Calculated properties

Co2FePtNi2 (space group P4mm)
functional: DFT-PBEsol
spectral reflectance at 589 nm: 68.53 %
real refractive index (193 nm): 1.152
optical extinction coefficient at a wavelength of 193 nm: 1.812

Ba4BiTe2I (space group I4/mmm)
functional: GW (G0W0 from r2SCAN)
computed band gap Eg: 1.43 eV

EuCu4P3 (space group P4/mmm)
functional: DFT-HSE06
computed band gap Eg: 0.00 eV

AgNiRhRu (space group Cmm2, no. 35)
functional: DFT-HSE06
cell volume per atom: 13.9 A^3/atom

F6MgMo (space group P-31c, no. 163), +1.6% biaxial strain parallel to (0001)
functional: CHGNet 0.3.0 (machine-learned potential)
ΔE vs. the undeformed cell: 0.975 meV/atom
average of the two in-plane principal stresses (tension taken as positive): 0.671 GPa

C2CoNi4RhZn2 (space group I4/mmm, no. 139)
functional: DFT-PBEsol
enthalpy of formation: -0.10 eV atom⁻¹

AlCu4Pt2 (space group C2/m, no. 12)
functional: DFT (LDA)
remark: doubtful: it includes the strain energy of another functional's geometry
enthalpy of formation: -0.30 eV atom⁻¹

RuAuF6 (space group R-3)
functional: DFT (LDA)
net spin moment: 0.36 μ_B/atom